First-principles data

CuYP2S6 (monolayer, CuInP2S6-type), in a form with the mobile ion in the middle plane, moved towards the phosphorus, on the polar form's lattice / r2SCAN+rVV10 (remark: not checked against measurements) / energy relative to the polar form: 142.47 meV per 10-atom cell
CuAlP2Se6 (monolayer, CuInP2S6-type), in a form with the mobile ion in the middle plane, moved towards the phosphorus, on the polar form's lattice / DFT-r2SCAN (remark: not checked against measurements) / energy relative to the polar form: 102.32 meV per 10-atom cell